DFT results

With DFT-PBE, we obtain for AlGa2As3 (I-4m2) a calculated band gap Eg of 0.63 eV.
Calculations on hexagonal WO3 (P6/mmm) (-3% biaxial strain in the (10-10) plane) with DFT-PBEsol yield a calculated band gap Eg of 0.66 eV. In experiments on WO3 (hexagonal, P6/mmm), the optical gap is 3.17 eV (nanostructure, hydrothermal nanosheet film grown with 20% ethanol, UV-Vis Tauc plot).